monoclinic Cs₂ThPuS₄ (P2/m) / r2SCAN+rVV10 / ΔE_f -2.0 eV atom⁻¹
Dion–Jacobson RbPrNb₂O₇ (Imma) / DFT (r2SCAN) / ΔE_f -3.1 eV atom⁻¹
TlMgPuBr6 (P-31c) / r2SCAN+U / ΔE_f -1.7 eV atom⁻¹
LuI3 (R-3) / r2SCAN+rVV10 / ΔE_f -1.5 eV atom⁻¹; vs measured: formation enthalpy = -548 kJ/mol (298 K)
SrZn2Bi2 (P-3m1) / r2SCAN+rVV10 / ΔE_f -0.4 eV atom⁻¹
orthorhombic MgV₅Ru₆ (Immm) / DFT (r2SCAN) / ΔE_f -0.3 eV atom⁻¹
orthorhombic Ba₈Sr (Cmcm) / DFT (r2SCAN) / ΔE_f -0.1 eV atom⁻¹
rhombohedral Ce₄NbO₁₀ (R3̄m) / r2SCAN+U / ΔE_f -3.6 eV atom⁻¹